Computed values

We ran r²SCAN on a B_{Ga}-V_{Ga} pair in gallium(III) nitride (charge -2, C1 symmetry, local vibrational mode: the highest of 5 found about its light atoms) (remark: the defect has a further local mode, which wasn't calculated) and found that its mode frequency (harmonic) is 806 1/cm, its ω_harm (defect B: ¹¹B → ¹⁰B) is 827 1/cm and its ν̃_harm (¹⁴N → ¹⁵N at an N 1.59 Å from the defect B) is 802 1/cm. When interstitial C paired with Mn substituting for Mo in molybdenum [Im-3m] (supercell of 108 sites, pair distance 2.13 Å, 4 shared host neighbours, C with 5 neighbouring Mo) is calculated with r²SCAN, the change in total relaxation volume on association of the two defects is 0.2 Å³, the maximum displacement d_max of the host atoms is 0.36 Å, the net Bader charge of manganese is 0.43 e, the shortest Mn-Mo interatomic distance is 2.77 Å, the Mn off-site displacement is 0.08 Å and the net Bader charge of carbon is -1.49 e. We ran HSE06 ΔSCF on a Si atom (bonded to 5 O at 1.65 to 1.83 Å; 2.3 Å from the defect's centre; 1.1 Å into the amorphous SiO2 from the interface) at interstitial H (charge +1; 1.5 Å into the amorphous SiO2 from the interface) in a stack of interface model of monoclinic HfO2(001) on a-SiO2 (remark: atoms' shifts narrowly missed their lab check; one small model of the interface; the frozen core made Si's shifts 12% too large in test molecules) and found that its ΔBE (Si 2p, same atom, with defect minus without) is 1.27 eV. We ran r²SCAN on Ar migration by the interstitial mechanism in TaN [P-62m] (on the way Ar takes a site of N and pushes that atom out, at the highest saddle for diffusion along [001], Ar next to 4 Ta and 2 N, host Ta/N displaced off the lattice sites) and found that its net Bader charge of argon is -0.29 e and its QTAIM atomic basin volume of Ar is 13.8 Å³. We ran HSE on vanadium (V, which isn't a vacancy) on Hf's site in monoclinic HfO2 [P21/c] (charge +2, spin 1/2, about C1 symmetry, nucleus: Hf with 7 O at 2.02 to 2.25 Å, 2.2 Å from the atom with the most spin) (remark: hardly checked against measurements for such a metal; a lower, rearranged state exists; the isotropic part lacks core polarization) and found that its hafnium-177 hyperfine interaction tensor eigenvalue closest to zero is -12.1 MHz, its ¹⁷⁷Hf HFC principal value Aii (second largest in magnitude) is -13.5 MHz and its principal component of A(¹⁷⁷Hf) with the largest absolute value is -15.1 MHz. When Cd-substituted perovskite CaTiO3 (1 Cd on Ca sites per 8 formula units) (σ = 0, Pm, pseudocubic axes sorted a ≤ b ≤ c) is calculated with GGA-PBEsol (remark: not checked against measurements; the perovskite cell's tilts and polarity may come from its cation order; includes local shifts around the defects), the mean polar off-centring of titanium along the a axis is 0.000 Å, the polar displacement parallel to b averaged over titanium sites is 0.038 Å and the average polar displacement of Ti along c is 0.064 Å. When the reaction B-N + CH3OH → B-OCH3 + H-N of one molecule with one B-N bond in amorphous SiBCN network in which 8% of the atoms are hydrogen (simulation cell Si28B24N54C8H10) (arithmetic mean across 3 typical bonds) is calculated with rev-vdW-DF2 on r²SCAN+rVV10 geometries (remark: barely checked against measurements; the glass is a bond-switching model; this glass's gap and easiest reactions may be those of defects; probably about 0.2 eV too low, to judge by coupled cluster on molecules; many such bonds gave no path; at some sites the attacked bond doesn't fully break; at some sites the H passes by way of another atom), the saddle-point energy (isolated molecule + pristine glass taken as zero) is 1.40 eV and the ΔE‡ relative to the molecule's lowest minimum beside the bond is 2.09 eV. We ran TASK on r²SCAN geometries on the F-43m InSb host with nitrogen incorporated at 1.56% of the antimony lattice positions (2.3×10²⁰ cm⁻³) (neutral dopants in a periodic supercell, lattice constants fixed at the undoped r2SCAN+rVV10 values, without SOC) (remark: not checked against measurements) and found that its computed undoped band-gap energy Eg0 is 0.421 eV and its computed gap between occupied and unoccupied bands of the doped supercell at the sampled k-points is 0.019 eV. When a Si_{C}-Si_{C} pair in 4H-silicon carbide (4H polytype, charge +1, Cs symmetry, local vibrational mode: the 2nd highest of 3, in a phonon gap) is calculated with r²SCAN (remark: its lab check passed, but had no case like this), the change in harmonic wavenumber when the defect's silicon-28 atom is replaced by silicon-30 is -8.5 1/cm. We ran optB88-vdW//rev-vdW-DF2 on the reaction Al(N(CH3)2)(dmap)* → Al(dmap)* + N(CH3)2* on Al-terminated Ni2Al3(10-11) (dmap: 1-dimethylamino-2-propoxide) (remark: the same calculation in rev-vdW-DF2 missed its lab check) and found that its ETS − EIS, with the adsorbed reactant as initial state is 1.08 eV. We ran r²SCAN ΔSCF on r²SCAN+rVV10 geometries on an N atom (bonded to 2 C and Si, and to Al of the surface) of intact adsorbed SiH3(NMe2) on clean Al(111) surface (at a coverage of 0.91/nm²) (remark: not checked against measurements) and found that its core-level N 1s binding-energy shift (relative to N bonded to 2 C and Si in gaseous SiH3(NMe2), after adding the adsorbate-free surface's work function) is -0.03 eV, its initial-state part of the N 1s shift (relative to N bonded to 2 C and Si in gaseous SiH3(NMe2), after adding the adsorbate-free surface's work function) is 2.47 eV and its final-state (screening) part of the N 1s shift (relative to N bonded to 2 C and Si in gaseous SiH3(NMe2), after adding the adsorbate-free surface's work function) is -2.50 eV. We ran r²SCAN on r²SCAN+rVV10 geometries on a freestanding (111)-oriented Hf0.5Zr0.5O2 thin film 5 cation layers thick, cut from the ferroelectric orthorhombic Pca2_1 phase (slab with 1 additional O per side in a 45 Å² cell forming surface peroxide, c as the polar axis, Hf planes alternating with Zr planes) (remark: not checked against measurements; it may have no barrier to the lower form; only metastable) and found that its vacuum-level shift on going from the negatively to the positively polarised face is -1.89 eV.